When an O atom (bonded to P, and to Si of the surface) of intact adsorbed BuPO3H2 on amorphous SiO2 with 4.1 F per nm² (coverage 0.69 per nm²) is calculated with r2SCAN+rVV10 (remark: one small patch, and a learned potential made the glass; the surface is metastable, as it has a lower form), the bonded O–P distance is 1.52 Å, the oxygen–silicon bond distance to the surface is 1.74 Å and the height h above the top non-H atom of the adsorbate-free slab is -1.9 Å.